Calculated properties

HSEsol predicts that rutile SnO2 (space group P42/mnm) (-2.25% biaxial strain in the (100) plane, other dimensions held) has a theoretical min. direct gap of 3.387 eV. In experiments on unstrained SnO2 (rutile, P42/mnm), the band gap is 3.6 eV (direct, low temperature).
GGA-PBEsol predicts that intermetallic Zr2Co2Sn (space group P4/mbm) (+3% [001] uniaxial strain) has a theoretical E_g of 0.0 eV.
r²SCAN predicts that intermetallic Nb2V3Ru3 (space group Cmmm) has a mean atomic volume of 15 Å³/atom.
GGA-PBEsol gives UFe2Ge2 (space group I4/mmm) (+1% uniaxial strain along [001]) a unit-cell parameter a of 3.975 Å, a cell parameter along the c axis of 9.565 Å, a density ρ of 10.88 g cm⁻³, a mean nearest-neighbour (NN) spacing of 2.454 Å, a shortest bond length from Fe to its first coordination sphere of 2.300 Å and a longest Fe–neighbour distance in the first coordination sphere of 2.300 Å. When unstrained UFe2Ge2 (ThCr2Si2 type, I4/mmm) is measured, a = 4.024, c = 9.964 Å.